## O-terminated diamond(100)/Pt$_3$In interface
r2SCAN with HSE06 band edges results
remark: this method failed its lab check
n-type Schottky barrier height: 1.59 eV
p-type Schottky barrier height: 3.71 eV

## AlGaN$_2$(000$\bar{1}$)/Co interface
r2SCAN with HSE06 band edges results
remark: this method failed its lab check
n-type Schottky barrier height: 2.03 eV
p-type Schottky barrier height: 2.16 eV

## monolayer PdS2 on TaS2
r2SCAN+rVV10 with HSE06 band edges results
remark: this method failed a lab check: a barrier's change between two contacts, against spectra
n-type Schottky barrier height: 1.605 eV
p-type Schottky barrier height: 0.632 eV

## PtSb on 6H-SiC(000-1)
r2SCAN with HSE06 band edges results
remark: this method failed its lab check
n-type Schottky barrier height: 0.84 eV
p-type Schottky barrier height: 2.07 eV